DFT results

[rev-vdW-DF2] RhCl2 adsorbed on Rh(211) precovered with 3.7 Cl per nm², 1.07 nm² cell: shortest bond from adsorbate Rh to surface Rh = 2.55 Å, shortest bond from adsorbate Cl to surface Rh = 2.39 Å, longest Rh-Cl bond length within the adsorbate = 2.35 Å
[rev-vdW-DF2] Rh(PF₃)₄ on Al/Rh-terminated RhAl(110): shortest bond from adsorbate Rh to surface Rh = 2.82 Å, shortest bond from adsorbate Rh to surface Al = 3.06 Å, shortest bond from adsorbate P to surface Rh = 2.44 Å, shortest bond from adsorbate F to surface Al = 2.19 Å, longest Rh-P bond length within the adsorbate = 2.32 Å, longest F-P bond length within the adsorbate = 1.68 Å